Calculated properties

formula; symmetry; system; theory; result
CaNiSn; P4/nmm; -2% uniaxial strain along [001]; r²SCAN; mean strain normal to the load axis 0.481 %
Hf3TaSn2; P-3m1; -; MGGAC; calculated VBM–CBM gap 0.0 eV